[PBEsol ΔSCF on r²SCAN+rVV10 geometries] TiN(111), with a full layer of O in the places of the next N, and H on one O in three, C atom (in C4H12N, which has no bond to the surface; bonded to 2 H and 2 C; one of 2 alike) of reacted BuNH2 (turned into C4H12N (with H from the slab, with no bond to the surface)), coverage 1.08 per nm² (remark: not checked against measurements; an idealized termination; other products may be lower; the hole is probably overscreened in this small cell; a charge-transfer final state, so the main line may lie higher): core-level C 1s binding-energy shift (relative to C bonded to 2 H and 2 C in gaseous BuNH2, a mean over 2 such atoms, after adding the adsorbate-free surface's work function) = -0.48 eV
[ωB97M-V//ωB97X-D3(BJ)] reactant complex of the gas-phase abstraction ScCp2Cl + H → ScCp2 + HCl, doublet (remark: not checked against measurements): H − H(separated reactants) at 298 K = -12.2 kJ mol⁻¹
[harmonic transition-state theory on r²SCAN+rVV10//rev-vdW-DF2] the reaction SiClOCH3* → SiOCH3* + Cl* on Si-terminated HfSi(210) (axes b < c < a) (remark: the same calculation in rev-vdW-DF2 missed its lab check on barriers): 200 °C forward rate constant, log10(k/s⁻¹) = 11.4, 300 °C forward rate constant, log10(k/s⁻¹) = 11.7, 400 °C forward rate constant, log10(k/s⁻¹) = 11.8, log10 of the site-normalized backward rate constant in s⁻¹ at unit coverages, 300 °C = 9.6
[TASK] an As vacancy near the interface of Al2O3 on As-terminated In0.5Ga0.5As(001), 3.8 Å into the In0.5Ga0.5As from interface 1, the upper As-terminated (001) face of In0.5Ga0.5As against Al2O3, at a site bonded to 2 Ga + 2 In (remark: one site in one model; includes a wider rearrangement of the stack; not converged with the cell's size; the same calculation in HSE06 missed its lab check): E_t − E_v (+1/-1), In0.5Ga0.5As = 0.39 eV
[DFT (r2SCAN)] a-In–Ga–Zn–O with cation ratio In:Ga:Zn = 1:3:6, Zn atom (bonded to 4 O; 3.16 Å from the defect) at an O vacancy with one H 2.5 Å away (charge -1; as H on metal; the missing O was bonded to 1 Ga and 2 Zn; the metals nearest to the vacant site are Zn at 1.3 Å, Ga at 1.7 Å, Ga at 2.8 Å, Zn at 2.9 Å and Zn at 3.4 Å) (remark: such values missed their lab check; a learned potential made the glass; metals trap two of the electrons, and in HSE06 such forms are almost never as stable as charge +1): ⁶⁷Zn quadrupolar coupling constant C_Q = -19.4 MHz, asymmetry parameter η of the electric field gradient tensor = 0.36
[r²SCAN+rVV10//rev-vdW-DF2] reaction Co(iPr-dad)2* → Co(CH3CH(CH3)NCHCNCH(CH3)CH3)(iPr-dad)* + H* on Co/Si-terminated CoSi(100) precovered with 5.1 Cl per nm², 1.56 nm² cell, iPr-dad: 1,4-diisopropyl-1,4-diazabutadiene (remark: the same calculation in rev-vdW-DF2 missed its lab check on clean surfaces' barriers; the barrier may be far too high, as the path may not begin at the reactant's lowest pose; the energy of spin polarization is rev-vdW-DF2's; any barrier to entering the layer is left out; the slab's lower magnetic state isn't used): apparent activation energy relative to the gas-phase reactant = -0.98 eV
[DFT (r2SCAN)] an O vacancy with added 2 H near the interface of orthorhombic Hf0.5Zr0.5O2(100) on amorphous Al2O3, 0.7 Å into the amorphous Al2O3 from interface 1 (remark: one site in one model; a lower structure may be missing; not checked against measurements): binding energy (positive if bound) relative to 2 separate atoms of interstitial H 5.4 Å into the amorphous Al2O3 (Fermi level at mid-gap of orthorhombic Hf0.5Zr0.5O2) = -0.36 eV
[PBEsol ΔSCF on r²SCAN+rVV10 geometries] bare β-Ga2O3(010), C atom (bonded to H, N and C; one of 2 alike) of intact adsorbed pyridine, coverage 0.73 per nm² (remark: not checked against measurements; the surface is metastable, as it has a lower form): C 1s core-level shift relative to the C bonded to H, N and C in gas-phase pyridine = 0.74 eV
[r²SCAN ΔSCF on r²SCAN+rVV10 geometries] Si(110) surface with each outermost Si atom capped by one H atom, O atom (in C5H3F6O2; bonded to H and C; donating an H bond to O) of reacted hexafluoroacetylacetone (enol) (turned into C5H3F6O2 (with H from the slab, on Si)), coverage 0.80 per nm² (remark: its lab check passed, but had no case like this; other products may be lower): O 1s core-level binding energy (CLBE, from the surface's pre-adsorption vacuum level, aligned to one measured peak) = 538.42 eV
[HSE06 on r²SCAN+rVV10 geometries] germanium-doped wurtzite ZnO (4.17% of the cation sites) with 4.17% compensating cation vacancies, stress-free, one quasi-random Zn44Ge2O48 cell, lowest unconstrained path found for polarization reversal in 48 formula units (remark: not checked against measurements): polarisation switching barrier = 30.2 meV per formula unit
[r²SCAN ΔSCF] amorphous In-Ga oxide (In:Ga = 1:5), metal with a share of the trapped electrons at an O vacancy holding one H (charge -1; with two electrons trapped on metals) (remark: not checked against measurements; a learned potential made the glass; without the cell's charged background, about 0.2 eV higher per unit of positive charge; some sites may ionize in a larger cell; some sites aren't minima in HSE06; some sites include a lasting rearrangement of the glass; most sites are probably less stable than at charge +1): avg. ΔBE(Ga 2p) (42 Ga sites, vs. mean Ga BE of the defect-free film) = -0.61 eV, minimum Ga 2p core-level shift (CLS) across 42 Ga sites, referenced to the mean Ga binding energy in the defect-free film = -1.51 eV, maximum ΔE_B(Ga 2p) over 42 Ga-occupied sites, referenced to the mean for Ga in the defect-free film = -0.16 eV, mean Ga 2p core-level binding-energy shift over the 25 sites bonded to 3 O (relative to the Ga mean in the defect-free film) = -0.62 eV, Ga 2p core-level shift (CLS) from the mean Ga 2p binding energy of the defect-free film, averaged over the 9 sites with 3 O and 1 H nearest neighbours = -0.64 eV, mean Ga 2p core-level binding-energy shift over the 6 sites bonded to 4 O (relative to the Ga mean in the defect-free film) = -0.55 eV
[RPBE//rev-vdW-DF2] the reaction SiH(CH3)3* → Si(CH3)3* + H* on Ir(111) precovered with 2.5 Me-amd per nm², 1.61 nm² cell, Me-amd: N,N'-dimethylacetamidinate (remark: the path may rise further; only an estimate, as no saddle converged; the reactant is unbound in this method, so this means little): barrier height from the adsorbed reactant to the transition state = 0.02 eV
[PBEsol ΔSCF on r²SCAN geometries] wurtzite gallium nitride in P63mc, interstitial Ga next to an In atom occupying a Ga lattice site, charge +1, atom: N with 3 Ga at 1.92 to 1.94 Å and 1 In at 2.11 Å, 2.1 Å from the defect (remark: such values missed their lab check): ΔE_B(N 1s) relative to the perfect crystal = 0.20 eV
[r²SCAN+rVV10] (01-12) surface of InF3, ligand transfer F* + HBr → Br* + HF, which hands Br to a top In atom (originally bonded to 6 F), 1.17 nm² cell (remark: not checked against measurements): ΔE of the deepest bound state found vs. the separated reactants = -1.67 eV, ΔE_rxn from the most strongly bound state found to the separated products = 1.18 eV
[ωB97M-V/SMD//B3LYP-D4] aqueous hydrolysis of the silicon–nitrogen bond by H2O in silicon nitride modeled as the SiF3-N(SiH3)2 cluster, 2 further explicit waters, in pure water, associative path (remark: this method missed its lab check; the change with temperature is unreliable; ωB97M-V's Si-N barriers are far below those from measured etch rates): Δ‡G at 80 °C (greatest increase from the reactants or any preceding local minimum) = 51.1 kJ mol⁻¹, common logarithm of the transition-state theory (TST) rate per bond per second in pure water at 80 °C = 5.3, Δ‡G at 160 °C (greatest increase from the reactants or any preceding local minimum) = 66.4 kJ mol⁻¹, common logarithm of the transition-state theory (TST) rate per bond per second in pure water at 160 °C = 5.0
[HSE06 on r²SCAN geometries] InGaZnO4 in a low-density amorphous state at 4.75 g/cm³, O atom (bonded to 1 Ga and 2 Zn; 3.96 Å from the defect) at an O vacancy with one H 4.1 Å away (charge +1; as H on metal; the missing O was bonded to 2 Ga and 1 Zn; the metals nearest to the vacant site are Zn at 2.0 Å, Ga at 2.5 Å, Ga at 3.3 Å, In at 3.6 Å and In at 3.7 Å) (remark: such values missed their lab check; a learned potential made the glass; includes a lasting rearrangement of the glass): ¹⁷O quadrupole coupling constant (C_Q) = 5.10 MHz
[r²SCAN+rVV10] AlN(10-10) slab with a single H adsorbed on every top-layer N and a single NH2 on every top-layer Al, loss peak (mostly the scissor of NH2 bonded to Hf) in the infrared difference spectrum (after less before, reacting groups only, field normal to the surface, 20 cm-1 line width) of the step N-H* + N-Hf(NH2)3* → (N)2Hf(NH2)2* + NH3 (earlier: HfCl4 binds at N-H and loses Cl as HCl, then NH3 replaces the grafted group's Cl with NH2, releasing HCl (three times)), 0.9 nm² cell (remark: the product may have lower forms): harmonic vibrational frequency = 1545 cm-1
[DD-r²SCAN] 4H-silicon carbide in P63mc, interstitial C next to interstitial C, in its lowest form at each charge (remark: not checked against measurements): charge-state transition level (+1/0) referenced to the VBM = 0.88 eV, pressure coefficient of the (+1/0) charge transition level with respect to the valence band edge = 8 meV/GPa, d(E_C − E_T)/dp, +1/0 level = -5 meV/GPa
[DFT (PBEsol)] FeNi in P4/mmm, cleavage on the (001) plane, L10 structure (remark: this method missed its lab check; leaves out plastic flow and lattice trapping): mode I critical stress intensity factor from the Griffith criterion, minimized over crack-front directions = 1.29 MPa m^0.5, highest mode-I Griffith critical stress intensity K_G among all crack-front directions = 1.35 MPa m^0.5
[DD-RSH-CAM] MgZnSe2 in P-4m2, Ru on Zn's site, an ordered alloy: d_min(Ru–Se), q = -1 = 2.57 angstrom, Ru off-site displacement, q = -1 = 0.00 angstrom
[B3LYP-D4/C-PCM] second transition state in the aqueous cleavage of the Si-O bond of Si(OH)3-OSi(CH3)3 (a cluster model of a silylated oxide or low-k film) by H3PO4, 3 further explicit waters, etchant at 1 mol/L, associative path; at this point: H transfer: d(Si–O) for the bond to the leaving group = 1.636 angstrom, abs(ν_imag) = 479 cm-1
[DFT (PBEsol)] a 5-atom Au cluster on monolayer 1T-PtSe2, lowest form found, unreacted with the surface (remark: the same calculation in r2SCAN+rVV10 missed its lab check; the flat form isn't level): E_b/n relative to isolated adatoms (positive = attractive) = 0.84 eV, detachment energy of one atom to an isolated adatom = 1.28 eV, energy per metal atom referenced to the bulk phase of the metal = 1.20 eV, binding energy per atom relative to free atoms (positive = bound) = 2.53 eV, reaction energy for dissociation into adsorbed fragments of 3 and 2 atoms = 1.46 eV
[binary-encounter-Bethe (BEB) theory on Hartree-Fock orbitals with an ωB97M-V threshold] gaseous TiCl3(hfac), name: trichloro(hexafluoroacetylacetonato)titanium (remark: not checked against measurements): Maxwellian electron-impact ionization rate coefficient at T_e = 2 eV = 2.1e-16 m³/s, Maxwellian electron-impact ionization rate coefficient at T_e = 3 eV = 2.3e-15 m³/s, Maxwellian electron-impact ionization rate coefficient at T_e = 5 eV = 2e-14 m³/s, Maxwellian electron-impact ionization rate coefficient at T_e = 10 eV = 1.3e-13 m³/s
[hybrid DFT (HSE06)] SiO2/Si0.75Ge0.25(110) interface with the Si0.75Ge0.25 strained to Si, Si dangling bond (backed by three Si, a centre of the Pb family) with added OH near the interface, 0.8 Å into the Si0.75Ge0.25 from interface 2 (remark: one site in one model; shallow levels aren't counted; a lower structure may be missing): stable charge state for E_F from E_V to E_C in Si0.75Ge0.25 = 0.00 e
[hybrid DFT (HSE06)] missing O atom with S added, near the boundary of amorphous ZrO2 on amorphous Al2O3, 0.1 Å into the amorphous Al2O3 from interface 1 (remark: one site in one model): total spin magnetisation in charge state +3 = 1 μB, nearest-neighbor distance of the S atom, to O, charge state +3 = 1.572 angstrom, IAO-based partial atomic charge on S at total charge +3 = 0.51 e, maximum on-site spin moment from Hirshfeld partitioning, on S, charge state +3 = 0.53 μB
[DFT (r2SCAN)] a-In–Ga–Zn–O with cation ratio In:Ga:Zn = 1:1:4, O atom (bonded to 2 In and 2 Zn; 3.33 Å from the defect) at an O vacancy holding one H (charge +1; as H on metal; the missing O was bonded to 1 In and 2 Zn; nearest metals Zn at 1.7 Å, Zn at 1.7 Å, Zn at 2.8 Å, In at 3.0 Å and In at 3.3 Å) (remark: such values missed their lab check; a learned potential made the glass; includes a lasting rearrangement of the glass): ¹⁷O quadrupole coupling constant (C_Q) = -1.66 MHz, asymmetry parameter η of the electric field gradient tensor = 0.44
[DFT (r2SCAN)] Zn2SnO4 (P4122) doped to 3.1×10²¹ cm⁻³ with In on the Zn sublattice (12.5% of sites), periodic array of neutral dopants, site beside 4 O, at the undoped r2SCAN lattice, site symmetry 2 (remark: the same calculation in HSE06 missed its lab check; another form is close in energy, and other methods may prefer it): change in the electron optical mass on including SOC (rigid bands of the undoped host filled with as many electrons) = 0.0 %
[rev-vdW-DF2] hydroxylated α-Al2O3(0001), with 15.3 bridging OH per nm², band of the umbrella of CH3 bonded to Al (the lower in wavenumber of 2 such; one mode per cell) at the reacting site after the step O-SiMe3* + Al2Me6 → O-Al2Me5* + SiMe4 (earlier: SiMe3(NMe2) binds at O-H and loses NMe2 as HNMe2), 1.4 nm² cell (remark: such values missed their lab check in r2SCAN+rVV10; the product may have lower forms): harmonic vibrational frequency = 1085 cm-1
[r²SCAN on HSE06 geometries] zinc-blende GaAs in F-43m, Ga on As's site next to a vacancy of As, charge 0, spin 1/2, about C1 symmetry, nucleus: As with 4 Ga at 2.45 to 2.50 Å, 4.12 Å from the atom with the most spin (remark: the isotropic part lacks core polarization; in a test radical the isotropic part was over 25% off the all-electron value): ⁷⁵As isotropic hfcc = 70.0 MHz, ⁷⁵As anisotropic hyperfine constant b (A∥ = a + 2b) = 23.0 MHz
[CCSD(T)//ωB97X-D3(BJ)] gaseous CuCp(C2H4), name: (cyclopentadienyl)(ethylene)copper (remark: not checked against measurements; the ion is at best metastable; a dipole-bound anion wouldn't show in this basis): adiabatic electron affinity (rearranged anion) = -0.38 eV
[r²SCAN molecular dynamics] clean Mo(110), one impact of a neutral 50 eV Ar atom, incident at 75° from the normal, on a line that passes 1.79 Å from Mo at the top and 1.24 Å from Mo at the top, slab at 0 K (remark: the error in the total energy is over a tenth of the energy lost; one trajectory, not a mean): kinetic energy of the atoms remaining in or on the target in the last MD frame (223 fs) = 0.46 eV, increase in potential energy at the end of the 223 fs run = 0.31 eV, E_diss (damping into the surrounding solid, end of the 223 fs run) = 0.30 eV
[CCSD(T)//ωB97X-D3(BJ)] homogeneous gas-phase protolytic reaction between SiHCl3 and CH3SH producing SiCl3SCH3 and H2: ΔH_rxn at 298 K = -49.3 kJ mol⁻¹